Calculated properties

post-reaction complex of the gas-phase protolysis Nb(N(CH3)2)5 + HCl → Nb(N(CH3)2)4Cl + HN(CH3)2, singlet spin state | ωB97X-D3(BJ) | Nb-N distance (bond that the reaction breaks): 2.48 Å | Nb-N Mayer bond order (bond that the reaction breaks): 0.30 | H-Cl distance (bond that the reaction breaks): 2.45 Å | H-Cl Mayer bond order (bond that the reaction breaks): 0.04 | Nb-Cl distance (bond that the reaction forms): 2.52 Å | Nb-Cl Mayer bond order (bond that the reaction forms): 0.93